First-principles data

- Al2NP (P3m1): optB86b-vdW (remark: without LO-TO splitting) top zone-centre optical mode 638 cm⁻¹
- BiSbSe3 (R3m): LDA (remark: without LO-TO splitting) top zone-centre optical mode 195 cm⁻¹